Calculated properties

formula  symmetry  functional  ΔE_f [eV per atom]
Zn4TeSSe2  Cm  PET-OMat-S (machine-learned potential)  -0.6
SiSSe  I-4m2  rev-vdW-DF2  -0.5